DFT results

MoRh4Pt4 (space group I4/mmm), (110) surface, 11.5 Å film / DFT (PBEsol) / surface energy: 2.5 J/m²
BaMgF4 (space group Cmc2_1), (010) slab, 14.6 Å film / r2SCAN meta-GGA / surface energy: 0.4 J/m²
SrRhBi (space group P2_1/m), (010) slab, 4.5 Å film / HSE06 hybrid DFT (remark: doubtful: it includes the strain energy of another functional's geometry) / surface energy: 0.8 J/m²
Bi5Sb7 (space group Cm), (010) slab, 13.2 Å film / BEEF-vdW (remark: doubtful: it includes the strain energy of another functional's geometry) / surface energy: 0.4 J/m²
RhPtNi2 (space group P4mm), (110) slab, 7.5 Å film / DFT (PBEsol) / surface energy: 2.5 J/m²
CaMnRuSi2 (space group I-4m2), (100) slab, 4.0 Å film / HISS (remark: doubtful: it includes the strain energy of another functional's geometry) / surface energy: 1.4 J/m²
Sn2Ge3C (space group P3m1), (11-20) slab, 3.9 Å film / r2SCAN meta-GGA / surface energy: 0.6 J/m²
GaAlNAs (space group Pmn21), (100) surface, 8.7 Å film / HSE06 hybrid DFT (remark: doubtful: it includes the strain energy of another functional's geometry) / surface energy: 0.6 J/m²
NaIBr2 (space group P63/mmc), (11-20) surface, 11.5 Å film / PET-OMat-S (machine-learned potential) / surface energy: 0.1 J/m²
ordered Cd0.4Hg0.6S0.2Te0.8 (space group Cm), (010) slab, 9.0 Å film / r2SCAN meta-GGA / surface energy: 0.2 J/m²
IrPt2 (space group P-3m1), (10-10) slab, 21.5 Å film / HSE06 hybrid DFT (remark: doubtful: it includes the strain energy of another functional's geometry) / surface energy: 2.1 J/m²
InAsF6 (space group R-3), (11-20) slab, 3.8 Å film / r²SCAN+SOC (remark: doubtful: it includes the strain energy of another functional's geometry) / surface energy: 0.1 J/m²
SrLaAgIn (space group F-43m), (110) slab, 5.5 Å film / DFT (PBEsol) / surface energy: 0.6 J/m²
Pb2SeTe (space group P2/m), (110) surface, 11.5 Å film / WC (remark: doubtful: it includes the strain energy of another functional's geometry) / surface energy: 0.5 J/m²
Co3PtCu3 (space group R3m), (11-20) slab, 5.1 Å film / vdW-DF2 (remark: doubtful: it includes the strain energy of another functional's geometry) / surface energy: 1.2 J/m²
Ga2Sn2Bi (space group I4/mmm), (100) slab, 7.7 Å film / WC (remark: doubtful: it includes the strain energy of another functional's geometry) / surface energy: 0.5 J/m²
Sr2ZnNAs (space group P2_1/m), (010) slab, 8.0 Å film / DFT (PBEsol) / surface energy: 1.0 J/m²
GaAl2PSb2 (space group Imm2), (100) slab, 8.4 Å film / vdW-DF2 (remark: doubtful: it includes the strain energy of another functional's geometry) / surface energy: 0.5 J/m²
Rb3AuSn4 (space group Pmmn), (100) slab, 7.1 Å film / DFT-LDA (remark: doubtful: it includes the strain energy of another functional's geometry) / surface energy: 0.3 J/m²
RhCu5Al6 (space group Cmmm), (010) slab, 18.9 Å film / r2SCAN meta-GGA / surface energy: 1.2 J/m²
TaWMo2P4 (space group P3m1), (11-20) surface, 6.4 Å film / HSE06 hybrid DFT (remark: doubtful: it includes the strain energy of another functional's geometry) / surface energy: 2.7 J/m²
Ca2NbN3 (space group C2/c), (001) slab, 10.5 Å film / HSE06 hybrid DFT / surface energy: 1.4 J/m²
stannite Cu2FeSnS4, (100) slab, 8.1 Å film / DFT-LDA (remark: not the ground state) / surface energy: 1.0 J/m²
Mn2As2O7 (space group C2/m), (110) surface, 15.7 Å film / DFT (PBEsol) (remark: not the ground state) / surface energy: 0.4 J/m²